Simulation summary

compound	symmetry	system	theory	remark	result
Aurivillius-phase SrBi2Ta2O9	Cmc21	interstitial Pt	r2SCAN	-	closest platinum–oxygen distance, charge state +5 1.95 Å; closest platinum–oxygen distance, charge state +4 2.01 Å; closest platinum–oxygen distance, charge state +2 2.01 Å
ferroelectric lithium tantalate	No. 161	platinum substituting for tantalum	r2SCAN	-	closest platinum–oxygen distance, charge state -3 2.02 Å; distance of the Pt atom from the lattice site, charge -3 0.07 Å
ZrSiO4	I41/amd	Pt on Zr's site	r2SCAN	this charge state isn't settled	closest platinum–oxygen distance, charge state -2 2.10 Å; distance of the Pt atom from the lattice site, charge -2 0.01 Å; closest platinum–oxygen distance, charge state -3 2.13 Å; distance of the Pt atom from the lattice site, charge -3 0.57 Å; closest platinum–oxygen distance, charge state -4 2.07 Å; distance of the Pt atom from the lattice site, charge -4 0.76 Å